Calculated properties

According to OFR2, a neutral Pb interstitial in PbSn4Te5 (space group C2/m) (30-atom cell, from the pure elements) (remark: doubtful: it includes the strain energy of another functional's geometry) has an E_form of 1.45 eV.

According to hybrid DFT (HSE06), a neutral Hg-on-Tl antisite in Tl2Hg3Se4 (space group C2/c) (36-atom cell, from the pure elements) (remark: doubtful: it includes the strain energy of another functional's geometry) has an E_form of 1.44 eV.